First-principles data

- CdSiF6 in Fm-3m: AM05 static permittivity 4.8
- SrMgNI in P6_3mc: PBEsol static permittivity 15.4
- Mg5ZnS2Se2Te2 in P1: r2SCAN static permittivity 7.5
- Bi2ScAlO6 in R3, +1.5% biaxial strain in the (0001) plane, other dimensions held: PBEsol static permittivity 46.1
- AgAlSiO4 in I-4: PBEsol static permittivity 6.5
- Al2SnSe in I-42d, +3% isotropic strain within the (110) plane: PBEsol (remark: doubtful) static permittivity 17.9
- Ba3Y4O9 in R3: r2SCAN static permittivity 23.7
- Na7LiS4 in Pm: PBEsol static permittivity 11.1